Computed values

## gaseous AlCl2(OtBu), name: (tert-butoxo)dichloroaluminium
binary-encounter-Bethe (BEB) theory on Hartree-Fock orbitals with an ωB97M-V threshold results
remark: not checked against measurements
maximum total electron-impact ionization cross section: 20.1 Å²
electron impact energy at maximum σ_ion: 76 eV